Computed values

Within HSE, BaFe2O3 in I41/amd is found to have a formation energy of -1.9 eV/atom.